First-principles data

crystal, space group, case, theory, remark, result
Ti4Co7Ni, P2/m, at 20 GPa, HSE06, -, density of states within about 0.4 eV of the Fermi energy 0.832 states/eV per atom
cubic CeH6NaOs, F-43m, pressure: 8 GPa, PBEsol, without LO-TO splitting, top zone-centre optical mode 1896 1/cm